formula; space group; case; theory; remark; result
hydroxylated hexagonal La2O3(0001), with 10.0 OH per nm²; -; reaction O-H* + InMe3 → O-InMe2* + CH4 (first ligand exchange), 1.20 nm² cell; r²SCAN+rVV10; other bonds change too; change in zero-point energy from the separated reactants to the separated products 0.02 eV
gas-phase silylation Rh(hfac)(CO)2 + SiH2Cl2 → Rh(SiHCl2)(CO)2 + Hhfac; -; Hhfac: hexafluoroacetylacetone (enol), hfac: hexafluoroacetylacetonate; transition-state theory with Eckart tunneling on r²SCAN-D4//ωB97X-D3(BJ); not checked against measurements; "log₁₀ of the second-order rate constant (cm³ molecule⁻¹ s⁻¹) in the infinite-pressure limit at 100 °C -26.5; log₁₀ of the second-order rate constant (cm³ molecule⁻¹ s⁻¹) in the infinite-pressure limit at 200 °C -24.0; log₁₀ of the second-order rate constant (cm³ molecule⁻¹ s⁻¹) in the infinite-pressure limit at 300 °C -22.4; log₁₀ of the second-order rate constant (cm³ molecule⁻¹ s⁻¹) in the infinite-pressure limit at 400 °C -21.2"
short-circuited RuO2(100)/Pca2_1-Hf0.5Zr0.5O2(001)/RuO2(100) heterostructure with each electrode terminated by its O plane; -; 8 cation planes thick, ordered alloy, rutile RuO2 strained to fit the film, abrupt single-domain model, polarization counted from cubic fluorite, with 1 O removed for each outermost cation at its top interface, polarized away from the top interface; r²SCAN+rVV10; "not checked against measurements; an electrode reconstructed; an energy is sensitive to spin; the reference film became distorted at an interface; includes any change in the interface's reconstruction"; uncorrected oxygen removal energy at the stoichiometric interface with respect to O2 at 0 K 2.75 eV per O removed
substitutional Re on the Ni site in amorphous Ni50Zr50; -; site-averaged; r²SCAN; "this method missed its lab check; a learned potential made the glass; only 1 site gave a value; sites were chosen for an easy hop of the host's atom"; Ea(vacancy hop) − Ea(Ni self-hop), from barrier difference minus vacancy binding 0.28 eV
am-Ta2O5 with a surface OH concentration of 4.7 per nm²; -; "Ta atom (in C6H19N3OTa; bonded to 3 N and O, and to 2 O of the surface) of the adsorbed product of the step O-Ta(NMe2)4* + H2O → O-Ta(NMe2)3(OH)* + HNMe2 (earlier: Ta(NMe2)5 binds at O-H and loses NMe2 as HNMe2), adsorption density 0.79 nm⁻²"; PBEsol ΔSCF on r²SCAN+rVV10 geometries; "not checked against measurements; one small patch, and a learned potential made the glass; the surface is metastable, as it has a lower form; the product may have lower forms; less sure for a transition metal in a compound"; Ta 4f7/2 XPS shift relative to Ta bonded to 5 N in pentakis(dimethylamido)tantalum vapor 0.37 eV
gaseous OsI2; -; name: osmium diiodide; G0W0@ωB97X-D3(BJ)//ωB97X-D3(BJ); not checked against measurements; "binding energy of occupied level 7, counted from the highest, with levels of like energy grouped 12.1 eV; binding energy of occupied level 8, counted from the highest, with levels of like energy grouped 12.7 eV; binding energy of occupied level 9, counted from the highest, with levels of like energy grouped 12.8 eV; binding energy of occupied level 10, counted from the highest, with levels of like energy grouped 13.5 eV; binding energy of occupied level 11, counted from the highest, with levels of like energy grouped 20.9 eV; binding energy of occupied level 12, counted from the highest, with levels of like energy grouped 21.5 eV"
Cu2O; Pn-3m; Cl on O's site next to Cl on O's site, in its lowest form at each charge; r²SCAN; "one charge would lose its carrier to a band; not checked against measurements"; "transition level ε(0/+1) measured from the VBM -0.42 eV; pressure coefficient of ε(+1/0) − EV -107 meV/GPa; ∂(E_CBM − ε(+1/0))/∂P 125 meV/GPa"
Si3H8* + Br* → SiH3SiH2SiH2* + HBr* on Si-terminated tetragonal MoSi2(112) at a precoverage of 6.5 Br/nm²; -; 1.24 nm² surface supercell; rev-vdW-DF2; "the layer has a lower arrangement that the search missed; the barrier may be too high, as the path starts above the reactants' lowest state; the surface itself rearranges; the layer rearranges into a higher form than its reference, and a lower one may exist"; "Si-H bond length in the transition state (breaking bond) 1.84 Å; length of the forming H-Br bond in the transition state 1.67 Å; ν_imag of the transition state (magnitude, slab frozen) 247 1/cm; net Bader charge of the adsorbate at the transition state -0.11 e; zero-point energy correction to the forward activation energy -0.10 eV"
rutile O2Ti; -; Ir_Ti center, charge +3, spin 1, about D2h symmetry, nucleus: Ti with 6 O at 1.84 to 2.10 Å, 3.08 Å from the atom with the most spin, mean of 2 alike; DD-PBE0 on HSE06 geometries; "hardly checked against measurements for such a metal; the ground state is unsure"; "isotropic hyperfine parameter a for ⁴⁷Ti -5.09 MHz; dipolar hyperfine constant T for ⁴⁷Ti (A∥ = a_iso + 2T) -1.10 MHz"
polar orthorhombic (Pca21) Hf0.75Zr0.25O2 with Mg on 6.25% of the cation sites and compensating vacancies on 3.12% of the O sites; -; stress-free, one quasi-random Hf23Zr7Mg2O62 cell, uniform polarization reversal with the polar and spacer layers swapping roles; r²SCAN; "the same calculation in r2SCAN+rVV10 missed its lab check; real films switch at far lower fields"; "forward intrinsic coercive field (maximum-slope estimate from the switching path) 12.3 MV/cm; backward-switching intrinsic Ec, from the steepest gradient of the energy–polarization path 6.9 MV/cm"
non-crystalline In-Ga oxide of metal composition In:Ga = 2:1; -; O atom (bonded to 3 In and 1 Ga at 1.91 to 2.38 Å), undefected host, quenched structure no. 5; r²SCAN; "such values missed their lab check; a learned potential made the glass"; "¹⁷O quadrupole coupling C_Q (eQV_zz/h) -2.22 MHz; quadrupolar asymmetry parameter ηQ 0.72"
NV; P-6m2, no. 187; osmium interstitial migration; RPBE on r²SCAN geometries; not checked against measurements; "migration energy in the (001) plane 1.34 eV; migration energy for three-dimensional diffusion 1.37 eV; dissolution energy of Os at the rate-limiting saddle point (reference: bulk osmium) 13.68 eV; ΔE (true interstitial − most stable form, on a host atom's site) 1.14 eV; Em for the direct interstitial mechanism, solute never residing on a host site 0.50 eV"
gaseous AlCl2(NEt2); -; name: dichloro(diethylamido)aluminium; CCSD(T)//ωB97X-D3(BJ); -; IE_v 8.76 eV
amorphous In-Ga-Zn oxide (In:Ga:Zn = 2:1:3); -; "Zn atom (bonded to 4 O; 3.33 Å from the defect) at an O vacancy holding one H (charge +1; as H on metal; the missing O was bonded to 2 In and 2 Zn; nearest metals Zn at 2.0 Å, In at 2.1 Å, In at 2.4 Å, Zn at 2.5 Å and Zn at 3.5 Å)"; r²SCAN; "such values missed their lab check; a learned potential made the glass"; "⁶⁷Zn C_Q 21.8 MHz; quadrupolar asymmetry parameter ηQ 0.23"
rock-salt MgO; -; V_O-Na_Mg complex, charge 0, spin 1/2, about C4v symmetry, nucleus: O with 5 Mg at 2.02 to 2.11 Å and 1 Na at 2.21 Å, 4.8 Å from the atom with the most spin, mean of 4 alike; r²SCAN on HSE06 geometries; -; "oxygen-17 quadrupole coupling constant (QCC) 1.15 MHz; Voronoi spin population of the atom 0.012 electrons"
monoclinic HfO2; -; Sc_Hf-Nb_Hf complex, charge -1, spin 1/2, about C1 symmetry, nucleus: O with 3 Hf at 2.15 to 2.26 Å and 1 Nb at 2.17 Å, 2.17 Å from the atom with the most spin; HSE06; -; "¹⁷O A-tensor eigenvalue of smallest magnitude 4.97 MHz; ¹⁷O A-tensor eigenvalue of intermediate magnitude 5.88 MHz; oxygen-17 hyperfine interaction tensor eigenvalue farthest from zero -6.16 MHz; core-polarization contribution to the ¹⁷O isotropic hyperfine coupling constant 1.67 MHz"
amorphous HfSiO4 network; -; reaction Si-O + NH3 → Si-NH2 + H-O of one molecule with one Si-O bond, attack on Si bonded to 4 O, cleaving one typical 1.62 Å bond to O that bridges 2 Si at 133°; rev-vdW-DF2 on r²SCAN+rVV10 geometries; "barely checked against measurements; a learned potential made the glass; other bonds change too; probably about 0.2 eV too low, to judge by coupled cluster on molecules; the search is unsure in glasses with a metal; includes the molecule's move from another atom, where it may react more easily; a higher saddle may lie on the way; the search may have missed a lower form"; transition-state energy above the molecule's lowest state beside the bond 1.66 eV
α-Al2O3; -; Ni_i center, charge -1, spin 1/2, about C1 symmetry, nucleus: O with 3 Al at 1.81 to 1.94 Å and 1 Ni at 1.98 Å, 1.98 Å from the atom with the most spin; HSE06; this charge is never the stable one; "¹⁷O A-tensor eigenvalue of smallest magnitude -101 MHz; ¹⁷O A-tensor eigenvalue of intermediate magnitude -101 MHz; oxygen-17 hyperfine interaction tensor eigenvalue farthest from zero -133 MHz; core-polarization contribution to the ¹⁷O isotropic hyperfine coupling constant 6.85 MHz"
Cu; Fm-3m, no. 225; adsorbed Si* on the (111) facet, non-reconstructed A-stepped (557) surface (close-packed ledges, square microfacets, terraces 12.4 Å across), 7.6 Å of ledge per Si, central terrace site with CN = 4 to terrace Cu; PBEsol; -; "height relative to the unrelaxed terrace 1.63 Å; closest Si-Cu contact 2.22 Å"
the gas-phase abstraction Ru(PhEt)(chd) + F → Ru(cyclo[CH2CHCHCHCHCH])(PhEt) + HF; -; PhEt: ethylbenzene, chd: 1,3-cyclohexadiene; ωB97X-D3(BJ); -; "entropy change of the reaction at 298 K and 1 bar 27.8 J/(mol K); ΔZPE_rxn -12.5 kJ mol⁻¹"
non-crystalline In-Zn oxide of metal composition In:Zn = 1:3; -; "O atom (bonded to 2 In and 2 Zn; 3.14 Å from the defect) at an O vacancy holding one H (charge +1; as H on metal; the missing O was bonded to 3 In and 1 Zn; nearest metals In at 2.0 Å, In at 2.3 Å, Zn at 2.6 Å, In at 2.7 Å and In at 3.6 Å)"; r²SCAN; "such values missed their lab check; a learned potential made the glass"; "¹⁷O quadrupole coupling C_Q (eQV_zz/h) 2.74 MHz; quadrupolar asymmetry parameter ηQ 0.35"
initially clean buckled-dimer Si(100)-p(2×2) with 13.5 F atoms added per nm²; -; one impact of a neutral 5 eV H atom, incident along the surface normal, aim point 0.1 Å from the topmost Si, trajectory 1.30 Å from one F (0.8 Å above the top) and 1.50 Å from another F (0.6 Å above the top), T = 0 K; r²SCAN molecular dynamics; one trajectory, not a mean; "maximum depth d_max of H below the topmost host atom (negative above it) -1.10 Å; shortest distance reached between the projectile and any fluorine atom 1.44 Å; shortest distance reached between the projectile and any silicon atom 1.11 Å; maximum recoil energy of any Si target atom 0.24 eV; maximum recoil energy of any F target atom 0.16 eV"
Zr; P63/mmc, no. 194; vacancy-assisted yttrium migration, Zr-site substitutional–vacancy pair, vacancy also on the Zr site; r²SCAN; -; "magnetic moment of Y in the lowest-energy state 0 Bohr magnetons; ΔV_rel (ground state) -3.6 Å^3; shortest Y-Zr distance in the lowest-energy state 3.17 Å"
amorphous mixed oxide of indium, gallium and zinc in the atomic proportions 1:3:6; -; "Zn atom (bonded to 4 O; to 5 O without the defect; 3.28 Å from the defect) at an O vacancy with one H 2.3 Å away (charge -1; as H on metal; the missing O was bonded to 1 Ga and 3 Zn; the metals nearest to the vacant site are Ga at 1.5 Å, Zn at 1.7 Å, Zn at 1.7 Å, Zn at 2.6 Å and In at 3.4 Å)"; LAK on r²SCAN geometries; "such values missed their lab check; a learned potential made the glass; metals trap two of the electrons, and in HSE06 such forms are almost never as stable as charge +1"; ⁶⁷Zn C_Q 47.2 MHz
tetragonal SrTiO3; I4/mcm; Ir on Ti's site, charge +2, spin 3/2, about C1 symmetry; DD-PBE0 on HSE06 geometries; some of the distortion may be the host's own; "sum of Ir atomic spin populations 1.55 electrons; sum of O atomic spin populations 1.42 electrons; sum of Sr atomic spin populations 0.02 electrons; sum of Ti atomic spin populations 0.00 electrons"
Ru substituting for Ti at the coincidence interface of C54 TiSi2(001) with Ti-terminated TiN(111); -; one solute atom per 1.38 nm², matched at 7:19 surface cells, rotated by 4.2°, TiN strained by -3.1% and -3.6%, with a the shortest axis and c the longest; RPBE; "not checked against measurements; an idealized interface, with no sites tried inside the TiN; the host has moments that may be an artifact; the interface was relaxed in a higher electronic state"; ΔE_seg for the lowest-energy segregation site, bulk TiSi2 substitutional reference (negative = attractive) -1.02 eV
wurtzite GaN; -; Be_Ga-Be_Ga complex, charge -1, spin 1/2, about Cs symmetry, nucleus: Ga with 4 N at 1.93 to 1.98 Å, 2.88 Å from the atom with the most spin; PBEsol on HSE06 geometries; -; "e²qQ/h for ⁶⁹Ga -10.5 MHz; Voronoi spin population of the atom -0.002 electrons"
ordered Ga0.25Al0.75P; P-43m, no. 215; Pt_Al center, ordered alloy; DD-RSH-CAM; -; "shortest Pt–P separation, defect charge +2 2.31 Å; Pt dopant offset from the lattice site at q = +2 0.05 Å; shortest Pt–P separation, defect charge +1 2.32 Å; Pt dopant offset from the lattice site at q = +1 0.10 Å; shortest Pt–P separation, defect charge 0 2.32 Å; Pt dopant offset from the lattice site at q = 0 0.19 Å"
bare CoSi2(111) slab whose topmost trilayer is Si–Co–Si; -; "surface Co atom (bonded to 7 Si, and to Cl and Mo of the adsorbate; 0.4 Å below the adsorbate-free surface's top heavy atom) beside reacted MoOCl4 (split into Cl2MoO (on Co and Si), Cl (on Si) and Cl (on Co and Si)), adsorption density 0.91 nm⁻²"; RPBE ΔSCF on r²SCAN+rVV10 geometries; "its lab check passed, but had no case like this; other products may be lower"; Co 2p3/2 binding energy shift relative to the substrate peak -0.12 eV
intermediate for Si-N bond breaking in wet etching of SiCN by aqueous H2F3⁻ (cluster model Si(CH2SiH3)(OH)2-NHSiH3); -; "3 further explicit waters, etchant at 1 mol/L, associative path; at this point: adduct"; ωB97M-V/SMD//B3LYP-D4; -; "Wiberg index of the scissile Si–N bond to the leaving group 0.35; net atomic charge of the silicon centre from intrinsic atomic orbitals 1.80 e; IAO partial charge of the leaving nitrogen atom -0.95 e; Si-F WBO (newly formed bond) 0.51"
the reaction HI* → H* + I* on Ir(111) precovered with 13.6 F per nm²; -; 1.03 nm² cell; optB88-vdW//rev-vdW-DF2; "the same calculation in rev-vdW-DF2 missed its lab check on clean surfaces' barriers; any barrier to entering the layer is left out"; transition-state energy referenced to the vapour-phase reactant -1.35 eV
Al(OH)2(H2O)–NHAl(OH)2(H2O) + H2O (aqueous Al–N cleavage, AlN cluster model); -; hydrolysis in pure water, 3 additional explicit water molecules; ωB97M-V/SMD//B3LYP-D4; "this method missed its lab check; the metal has fewer neighbors than in many solids, so may react far more easily than its film; the metal may hold too few waters; ωB97M-V's barriers on metals are below measured ones; forms with a further bridge, which can be much lower, were left out"; log₁₀(k_TST/s⁻¹) per bond (pure H₂O, 25 °C) 2.9